Simulation summary

compound	symmetry	case	functional	remark	result
a Si vacancy near the interface of HfO2/SiO2 on Si0.75Ge0.25(001) strained to Si	-	4.5 Å into the Si0.75Ge0.25 from interface 4, the lower (001) face of Si0.75Ge0.25 against SiO2, at a site bonded to 1 Ge + 3 Si	r2SCAN	one site in one model; one charge is only metastable; includes a wider rearrangement of the stack; not converged with the cell's size; the same calculation in HSE06 missed its lab check	(+1/0) charge transition level above the VBM of Si₀.₇₅Ge₀.₂₅ -0.18 eV
TaN	Fm-3m	free-standing 0.59 nm diameter [110] nanowire, 8 atoms per repeat, as Ta4N4, 300 K, current along the wire	PBEsol on rescaled r2SCAN geometries	not checked against measurements	ballistic conductance at E − E_F = -0.2 eV 3.88 G₀; ballistic conductance at E − E_F = -0.1 eV 2.63 G₀; ballistic conductance at E − E_F = +0.1 eV 2.00 G₀; ballistic conductance at E − E_F = +0.2 eV 2.01 G₀
amorphous SiO₂ capped with amorphous Al₂O₃	-	O atom (bonded to 1 Si at 1.66 Å and 2 Al at 1.79 to 1.93 Å; 3.3 Å from the defect's centre; 0.2 Å into the amorphous Al2O3 from the interface) at an O vacancy with added 2 H (charge 0; 0.8 Å into the amorphous Al2O3 from the interface) in a stack	r2SCAN ΔSCF on HSE06 geometries	atoms' shifts narrowly missed their lab check; one small model of the interface	defect-induced shift in the O 1s binding energy of the same atom -0.24 eV
gaseous SiH3(Me-amd)	-	name: (N,N'-dimethylacetamidinato)silane	binary-encounter-Bethe (BEB) theory on Hartree-Fock orbitals with an ωB97M-V threshold	this method missed its lab check	maximum total EI cross section 18.0 Å²
gaseous MoCl(NCMe)	-	name: (acetonitrile)chloromolybdenum	ωB97M-V//ωB97X-D3(BJ)	not checked against measurements	vertical detachment energy of the rearranged anion 1.89 eV
the reaction CH2CHCHCH2* → CH2CHCHCH* + H* on Hf/N-terminated HfN(100)	-	-	optB88-vdW//rev-vdW-DF2	the same calculation in rev-vdW-DF2 missed its lab check	activation energy (E_a) relative to the adsorbed reactant state 1.73 eV; transition-state energy referenced to the vapor-phase reactant -0.84 eV
cubic AlOs	Pm3̄m, No. 221	platinum diffusion via vacancies, on Al's site, paired with a vacancy of Al	r2SCAN	-	QTAIM (Bader) net atomic charge of Pt at the saddle point -1.63 e; magnetic moment of Pt at the transition state 0 μB; relaxation volume ΔV_rel at the transition state 6.5 Å³; d_min(Pt-Al) at the TS 2.57 Å; d_min(Pt-Os) at the TS 2.70 Å
amorphous-phase As₂Se₃	-	one CO molecule, at one cell's lowest site, centred 2.67 Å from the nearest atom of the undisturbed glass, closest contact C to Se 3.16 Å, at rest	r2SCAN+rVV10	a learned potential made the glass	net molecular charge (Bader) -0.10 e; bond distance within the molecule 1.142 Å; largest shift in position of a host atom 0.82 Å; host strain energy 0.11 eV